## 3C-silicon carbide (F-43m, no. 216), nickel at the silicon position (Ni_{Si}), charge +2, defect conc. 1E20 cm-3, w/o free-carrier scattering
PBEsol (partly with r²SCAN force constants) + T-matrix and Boltzmann transport results
remark: the same calculation in r2SCAN missed its lab check on dopants that give free carriers; may not be converged in the phonon mesh; from a small supercell, whose images affect the defect strongly
LTC at 300 K with the defect modelled solely by its mass difference ΔM: 293 W m⁻¹ K⁻¹

## alpha-germanium, substitutional vanadium, q = -1, 2S = 2, no scattering by free electrons or holes
PBEsol (partly with r²SCAN force constants) + T-matrix and Boltzmann transport results
remark: the same calculation in r2SCAN missed its lab check on dopants that give free carriers; leaves out scattering by the defect's spin or reorientation; from a small supercell, whose images affect the defect strongly; the host's gap nearly or wholly closes in this functional
κL at 300 K with 1 × 10¹⁷ defects/cm³: 49.8 W m⁻¹ K⁻¹
phonon thermal conductivity at 300 K and a defect density of 1 × 10¹⁸ cm⁻³: 49.1 W m⁻¹ K⁻¹
lattice heat conductivity for 1 × 10¹⁹ defects per cubic centimeter at 300 K: 44.3 W m⁻¹ K⁻¹
lattice thermal conductivity at 300 K for a defect concentration of 1 × 10²⁰ cm⁻³: 29.9 W m⁻¹ K⁻¹
300 K lattice thermal conductivity at a defect density of 1E21 cm-3: 13.3 W m⁻¹ K⁻¹

## diamond (carbon), substitutional hafnium (Hf_{C}), charge state q = 0
HSE06 (partly with r²SCAN force constants) + T-matrix and Boltzmann transport results
remark: the same calculation in r2SCAN missed its lab check; from a small supercell, whose images affect the defect strongly
κL at 300 K with 1 × 10¹⁷ defects/cm³: 2560 W m⁻¹ K⁻¹
phonon thermal conductivity at 300 K and a defect density of 1 × 10¹⁸ cm⁻³: 2270 W m⁻¹ K⁻¹
lattice heat conductivity for 1 × 10¹⁹ defects per cubic centimeter at 300 K: 1360 W m⁻¹ K⁻¹
lattice thermal conductivity at 300 K for a defect concentration of 1 × 10²⁰ cm⁻³: 376 W m⁻¹ K⁻¹

## cubic aluminum antimonide
PBEsol (partly with r²SCAN force constants) + Boltzmann transport (3- and 4-phonon scattering) results
remark: only informally compared with measurements
phonon thermal conductivity of the isotopically pure crystal at 300 K: 41.7 W m⁻¹ K⁻¹

## BN (F-43m), O on N's site, charge +1, no free-carrier scattering, 1e20 defects/cm³
PBEsol (partly with r²SCAN force constants) + T-matrix and Boltzmann transport results
remark: the same calculation in r2SCAN missed its lab check on dopants that give free carriers; the defect's scattering is probably a little low
lattice thermal conductivity (T = 300 K, boundary mean free path Λb = 20 nm): 64.3 W m⁻¹ K⁻¹
lattice thermal conductivity (T = 300 K, boundary mean free path Λb = 100 nm): 188 W m⁻¹ K⁻¹
lattice thermal conductivity (T = 300 K, boundary mean free path Λb = 1000 nm): 444 W m⁻¹ K⁻¹

## zinc-blende GeSi (F-43m), P on Si's site, ordered model, charge +1, no free-carrier scattering, 1e20 defects/cm³
PBEsol (partly with r²SCAN force constants) + T-matrix and Boltzmann transport results
remark: the same calculation in r2SCAN missed its lab check on dopants that give free carriers; the real, disordered material conducts heat much less well
lattice thermal conductivity (T = 300 K, boundary mean free path Λb = 20 nm): 9.17 W m⁻¹ K⁻¹
lattice thermal conductivity (T = 300 K, boundary mean free path Λb = 100 nm): 23.8 W m⁻¹ K⁻¹
lattice thermal conductivity (T = 300 K, boundary mean free path Λb = 1000 nm): 54.7 W m⁻¹ K⁻¹

## sapphire (alumina), copper in an interstitial position (Cu_{i}), defect charge +1, conc. 1E20 cm-3, w/o free-carrier scattering, directional avg.
HSE06 (partly with r²SCAN force constants) + T-matrix and Boltzmann transport results
remark: the same calculation in r2SCAN missed its lab check on dopants that give free carriers; the defect's scattering is probably a little low
lattice thermal conductivity (T = 300 K, boundary mean free path Λb = 20 nm): 10.7 W m⁻¹ K⁻¹
lattice thermal conductivity (T = 300 K, boundary mean free path Λb = 100 nm): 16.7 W m⁻¹ K⁻¹
lattice thermal conductivity (T = 300 K, boundary mean free path Λb = 1000 nm): 23.8 W m⁻¹ K⁻¹

## beta-gallium oxide (C2/m, no. 12), lithium in an interstitial position (Li_{i}), defect charge +1, conc. 1E20 cm-3, w/o free-carrier scattering, directional avg.
PBEsol (partly with r²SCAN force constants) + T-matrix and Boltzmann transport results
remark: the same calculation in r2SCAN missed its lab check on dopants that give free carriers; the defect's scattering is probably a little low
κ_lat at 300 K with defect-induced IFC changes alone (defect mass set to zero): 14.9 W m⁻¹ K⁻¹